Q: What does r2SCAN+rVV10 give for 3-atom Bi cluster on the clean buckled-dimer Si(100)-p(2×2) surface (energetically best mounded or standing shape)?
A: The minimum Bi-Bi interatomic distance in the cluster is 2.98 Å, the shortest distance to a surface Si atom is 2.76 Å, the Σm_Hirshfeld over the cluster atoms (spin only) is 0.9 μ_B and the binding energy of the cluster to the surface, relative to the free cluster in the same frozen geometry (positive if bound) is 5.24 eV.